Calculated properties

## Ge10Sb25Se55Te10 glass
r2SCAN+rVV10 results
remark: a learned potential made the glass
harmonic specific heat at 100 K: 0.198 J/(g K)
harmonic specific heat at 150 K: 0.229 J/(g K)
harmonic specific heat at 200 K: 0.243 J/(g K)
harmonic specific heat at 250 K: 0.251 J/(g K)
harmonic specific heat at 300 K: 0.255 J/(g K)
harmonic specific heat at 400 K: 0.260 J/(g K)